Calculated properties

DyBiV<sub>2</sub>O<sub>8</sub> (I-4m2, #119) / PBEsol+U / magnetization M: 0.42 μ_B/atom
BaAgVTe3 (P21/m), (100) surface, 7.8 Å film / DFT (r2SCAN) / magnetization M: 0.33 μ_B/atom
Fe (111) surface (Fm-3m, #225), 11.8 Å film / DFT-LDA (remark: doubtful) / magnetization M: 0.00 μ_B/atom
PtNi<sub>3</sub> (100) surface (I4/mmm, #139), 5.4 Å film / HSEsol (remark: doubtful: the cells may be in different spin or electronic states, so their differences needn't come from the stated change) / magnetization M: 0.82 μ_B/atom